{"formula": "cubic Na3AsS4 (sodium tetrathioarsenate)", "sg": "I-43m, no. 217", "case": "(001) slab, thickness t = 14.0 Å", "xc": "DFT-PBEsol", "valence band maximum below the vacuum level [eV]": 5.95}